Simulation summary

## AuRhS2 (R-3m, No. 166)
DFT-LDA results
volume: 18 Å³/atom

## Hf2GeN (P63/mmc, No. 194), -1.2% biaxial strain in the (0001) plane
HSE06 hybrid DFT results
remark: without LO-TO splitting
top optical phonon: 555 cm-1